Calculated properties

1. V2O4F (Pmmn), double counting: fixed, kelvin: 600: PBEsol+DMFT at 600 K with a fixed double counting DMFT magnetic-ion character of the band-edge states (lesser of the two edge values, 0 if there is no gap or a broad band defines it) 0.0 %
2. MnVP (Pnma), double counting: fixed, kelvin: 600: PBEsol+DMFT at 600 K with a fixed double counting DMFT magnetic-ion character of the band-edge states (lesser of the two edge values, 0 if there is no gap or a broad band defines it) 0.0 %, site-averaged persistent magnetic moment μ_Mn in DMFT 1.2 μ_B
3. Fe2BaO4 (Ama2), double counting: following, kelvin: 600: PBEsol+DMFT at 600 K DMFT magnetic-ion character of the band-edge states (lesser of the two edge values, 0 if there is no gap or a broad band defines it) 43 %
4. AlFeMnB2 (Cmcm), double counting: fixed, kelvin: 300: PBEsol+DMFT at 300 K with a fixed double counting DMFT magnetic-ion character of the band-edge states (lesser of the two edge values, 0 if there is no gap or a broad band defines it) 0.0 %
5. TiCr2La2BaO9 (P-3m1), u: 5.8, double counting: following, kelvin: 600: PBEsol+DMFT at 600 K with U = 5.8 eV DMFT magnetic-ion character of the band-edge states (lesser of the two edge values, 0 if there is no gap or a broad band defines it) 45 %
6. Co3Mn5Sb4 (P-43m), double counting: fixed, kelvin: 600: PBEsol+DMFT at 600 K with a fixed double counting DMFT magnetic-ion character of the band-edge states (lesser of the two edge values, 0 if there is no gap or a broad band defines it) 0.0 %
7. RuCoCa2O5 (Cc), double counting: fixed, kelvin: 600: PBEsol+DMFT at 600 K with a fixed double counting DMFT magnetic-ion character of the band-edge states (lesser of the two edge values, 0 if there is no gap or a broad band defines it) 0.0 %
8. VCdF4 (P2_1/c), double counting: following, kelvin: 600: PBEsol+DMFT at 600 K DMFT magnetic-ion character of the band-edge states (lesser of the two edge values, 0 if there is no gap or a broad band defines it) 1 %